DFT results

crystal, space group, method, result
Ca2Pd3AgGe4, P-4m2, r2SCAN, bulk modulus 94 GPa
LiTl3Cl6, P21/c, r2SCAN+SOC, spin-orbit-induced spin splitting in the valence band 0.00 meV; linear spin-splitting coefficient for holes 0.00 eV Å; conduction-band spin splitting 0.00 meV; spin-splitting strength α in the conduction band 0.00 eV Å
Sc2WRu5B2, P4/mbm, r2SCAN, CIELAB lightness L* 79; a* coordinate in CIELAB color space -2; CIELAB yellow-blue coordinate b* 0.00; chroma (C*ab) 2
RhPd3Pt4, Immm, r2SCAN, volume-normalized absorption cross section of a small nanosphere in water (400–700 nm) 11 μm²/μm³; volume-normalized absorption cross section of a small nanosphere in water (700–1350 nm) 1.5 μm²/μm³
Sr2IrN, P4/mmm, r2SCAN+rVV10, volume-normalized absorption cross section of a small nanosphere in water (400–700 nm) 30 μm²/μm³; volume-normalized absorption cross section of a small nanosphere in water (700–1350 nm) 9.7 μm²/μm³
PdPtCuSn, I-4m2, r2SCAN, interband contribution to ε2 at 0.5 eV 42; interband contribution to ε2 at 0.75 eV 24; interband contribution to ε2 at 1 eV 16; interband contribution to ε2 at 1.25 eV 11; interband contribution to ε2 at 1.5 eV 9.9; interband contribution to ε2 at 2 eV 12
CaCuAsO4, Imma, r2SCAN shifted to the HSE06 gap, "E_onset (direct absorption, α = 1/μm) 3.66 eV; calculated onset–gap separation (E_onset − E_gap) 0.67 eV; E_onset (direct absorption, α = 10/μm) 4.01 eV; optical absorption coefficient for vertical transitions at a wavelength of 589 nm 0.00 per μm; theoretical maximum power conversion efficiency of a 0.5 μm thick solar cell from direct absorption 1.0 %"
Hg3SiTe2F6, C2/m, r2SCAN+rVV10, mh* along b 0.78 m0; hole effective mass at 9° from the c* axis 1.0 m0; hole effective mass at 9° from the a axis 1.7 m0